Calculated properties

Calculations on an iridium interstitial in gallium arsenide GaAs (total spin moment of 1 μB in the +2 charge state and 2 μB in the +1 charge state) with HSE06 (remark: the spin is unsure; such values missed their lab check) yield an emission width at 0 K (electron capture at charge +2) of 0.10 eV.
With CCSD(T)//ωB97X-D3(BJ), we obtain for gas-phase negative ion formation via e⁻ + AsOF2 → AsOF⁻ + F (remark: not checked against measurements) a thermochemical threshold energy at 0 K of 1.14 eV.